Computed values

Q: What does r²SCAN + spin-orbit coupling give for Fr2CuInCl6 (Fm-3m)?
A: The energy separation of the spin-split valence bands is 0.00 meV, the valence-band linear Rashba/Dresselhaus spin-splitting coefficient is 0.00 eV Å, the spin splitting Δ_CB is 0.00 meV and the CB spin-splitting coefficient α is 0.00 eV Å.

Q: What does r²SCAN + spin-orbit coupling give for FrRbVS3 (C2/m)?
A: The energy separation of the spin-split valence bands is 0.00 meV, the valence-band linear Rashba/Dresselhaus spin-splitting coefficient is 0.00 eV Å, the spin splitting Δ_CB is 0.00 meV and the CB spin-splitting coefficient α is 0.00 eV Å.

Q: What does r²SCAN + spin-orbit coupling give for Sr3LuIrO6 (R-3c)?
A: The energy separation of the spin-split valence bands is 0.00 meV, the valence-band linear Rashba/Dresselhaus spin-splitting coefficient is 0.00 eV Å, the spin splitting Δ_CB is 0.00 meV and the CB spin-splitting coefficient α is 0.00 eV Å.

Task: estimate the r²SCAN + spin-orbit coupling result for LiVCl2F4 (I4/mmm).
Answer: energy separation of the spin-split valence bands 0.00 meV, valence-band linear Rashba/Dresselhaus spin-splitting coefficient 0.00 eV Å, spin splitting Δ_CB 0.00 meV and CB spin-splitting coefficient α 0.00 eV Å

Task: estimate the r²SCAN + spin-orbit coupling result for SrLaCoO4 (Cmcm).
Answer: energy separation of the spin-split valence bands 0.00 meV, valence-band linear Rashba/Dresselhaus spin-splitting coefficient 0.00 eV Å, spin splitting Δ_CB 0.00 meV and CB spin-splitting coefficient α 0.00 eV Å

Q: What does r²SCAN + spin-orbit coupling give for RbKAgH3 (P21/m)?
A: The energy separation of the spin-split valence bands is 0.00 meV, the valence-band linear Rashba/Dresselhaus spin-splitting coefficient is 0.00 eV Å, the spin splitting Δ_CB is 0.00 meV and the CB spin-splitting coefficient α is 0.00 eV Å.

Task: estimate the r²SCAN + spin-orbit coupling result for Na14Mg2S9 (P-3).
Answer: energy separation of the spin-split valence bands 0.00 meV, valence-band linear Rashba/Dresselhaus spin-splitting coefficient 0.00 eV Å, spin splitting Δ_CB 0.00 meV and CB spin-splitting coefficient α 0.00 eV Å

Task: estimate the r²SCAN + spin-orbit coupling result for K5SnAs3 (P21/c).
Answer: energy separation of the spin-split valence bands 0.00 meV, valence-band linear Rashba/Dresselhaus spin-splitting coefficient 0.00 eV Å, spin splitting Δ_CB 0.00 meV and CB spin-splitting coefficient α 0.00 eV Å

Q: What does r²SCAN + spin-orbit coupling give for Sr4SbPO (I4mm)?
A: The energy separation of the spin-split valence bands is 0.00 meV and the spin splitting Δ_CB is 0.00 meV.

Task: estimate the r²SCAN + spin-orbit coupling result for Ba4OI6 (P63mc).
Answer: energy separation of the spin-split valence bands 0.00 meV and spin splitting Δ_CB 0.00 meV

Q: What does r²SCAN + spin-orbit coupling give for ScGaO3 (R-3)?
A: The energy separation of the spin-split valence bands is 0.00 meV, the valence-band linear Rashba/Dresselhaus spin-splitting coefficient is 0.00 eV Å, the spin splitting Δ_CB is 0.00 meV and the CB spin-splitting coefficient α is 0.00 eV Å.

Q: What does r²SCAN + spin-orbit coupling give for KCuPdO2 (Imma)?
A: The energy separation of the spin-split valence bands is 0.00 meV, the valence-band linear Rashba/Dresselhaus spin-splitting coefficient is 0.00 eV Å, the spin splitting Δ_CB is 0.00 meV and the CB spin-splitting coefficient α is 0.00 eV Å.

Task: estimate the r²SCAN + spin-orbit coupling result for RbSeH (P21/m).
Answer: energy separation of the spin-split valence bands 0.00 meV, valence-band linear Rashba/Dresselhaus spin-splitting coefficient 0.00 eV Å, spin splitting Δ_CB 0.00 meV and CB spin-splitting coefficient α 0.00 eV Å

Q: What does r²SCAN + spin-orbit coupling give for CeZnF6 (R-3)?
A: The energy separation of the spin-split valence bands is 0.00 meV, the valence-band linear Rashba/Dresselhaus spin-splitting coefficient is 0.00 eV Å, the spin splitting Δ_CB is 0.00 meV and the CB spin-splitting coefficient α is 0.00 eV Å.

Task: estimate the r²SCAN + spin-orbit coupling result for PaS3 (P21/m).
Answer: energy separation of the spin-split valence bands 0.00 meV, valence-band linear Rashba/Dresselhaus spin-splitting coefficient 0.00 eV Å, spin splitting Δ_CB 0.00 meV and CB spin-splitting coefficient α 0.00 eV Å

Q: What does r²SCAN + spin-orbit coupling give for Rb2Be(SO4)2·2H2O (P21/c)?
A: The energy separation of the spin-split valence bands is 0.00 meV, the valence-band linear Rashba/Dresselhaus spin-splitting coefficient is 0.00 eV Å, the spin splitting Δ_CB is 0.00 meV and the CB spin-splitting coefficient α is 0.00 eV Å.